First-principles data

monoclinic HfO2 (P21/c), C on O's site next to In on Hf's site, charge 0, spin 1/2, on the O site with 3 Hf at a mean 2.08 Å, about C1 symmetry, nucleus: In with 5 O at 2.05 to 2.42 Å and 1 C at 2.10 Å, part of the defect, 2.1 Å from the atom with the most spin by DD-PBE0 on HSE06 geometries -> quadrupolar coupling constant CQ of ¹¹⁵In -495 MHz, N↑ − N↓ in the atom's Voronoi cell -0.001 electrons
Ni3Si (Pm-3m), vacancy-mediated migration of niobium, substitutional on the Ni site, paired with a Ni vacancy, chemical potentials limited by the elemental phases or spontaneous vacancy formation, competing compounds neglected by PBEsol on r²SCAN geometries (remark: the same calculation in r2SCAN missed its lab check; an upper bound; diffusion in real samples may be far faster) -> diffusion activation energy at the equilibrium vacancy concentration under Ni-rich conditions 2.40 eV, diffusion activation energy at the equilibrium vacancy concentration under Si-rich conditions 1.69 eV
W monomer on Al(111) with a quarter of the first-layer atoms replaced by Zn by r²SCAN+rVV10 (remark: this method missed its lab check on metal adatoms; a lower site may have been missed; the adatom is metastable, as it's lower once it enters or rearranges the surface; the adatom is partly embedded, or the surface buckles under it; functionals disagree on its spin; the added element's arrangement is assumed) -> Ead, free-atom reference (negative for exothermic adsorption) -3.959 eV
Si diffusion along a Σ9 symmetric tilt grain boundary in bcc Mo with (114) boundary plane and [1-10] tilt axis by PBEsol (remark: the same calculation in r2SCAN missed its lab check; may depend on the cell's width) -> Si interstitial/interstitialcy migration energy, [22-1] direction 3.04 eV
m-ZrO2(-111) surface without adsorbates, band of the antisymmetric C-H stretch of CH3 bonded to Si (6 modes per cell) at the reacting site after the step SiMe3(NMe2) → SiMe3* + NMe2*, lateral cell size 1.3 nm² by rev-vdW-DF2 (remark: such values missed their lab check in r2SCAN+rVV10; the product may have lower forms) -> harmonic band position averaged over modes with intensities as weights 3003 cm⁻¹
a-SiO2 slab with a surface OH concentration of 4.1 per nm², reaction (O)2GaMe* + H2O → (O)2Ga(OH)* + CH4 (co-reactant's ligand exchange; following O-H* + GaMe3 → O-GaMe2* + CH4 and then O-H* + O-GaMe2* → (O)2GaMe* + CH4; the grafted Ga is bonded to two O of the surface), periodic cell with a 1.45 nm² cross section by HSE06-D3(BJ)//r²SCAN+rVV10 with a CCSD(T) cluster correction (remark: not checked against measurements; one patch of a glass that a learned potential made) -> pre-reaction adsorption energy (negative = energetically favorable) -1.03 eV, reaction energy from separated reactants to separated products -0.60 eV, pre-desorption reaction energy E_rxn (vs. separated reactants) -0.76 eV, ΔE_des (gaseous product) 0.15 eV
gaseous CoCp(NCMe)⁺, quartet, rearranged, cation of: (acetonitrile)(cyclopentadienyl)cobalt by ωB97X-D3(BJ) -> zero-point energy EZP 3.593 eV
V2N (P-31m), Mo_i migration by optB86b-vdW on r²SCAN geometries (remark: not checked against measurements) -> barrier to migration parallel to the (001) plane 1.13 eV, barrier to long-range 3D migration 1.39 eV, highest saddle-point energy along the Mo diffusion path relative to bulk Mo 7.25 eV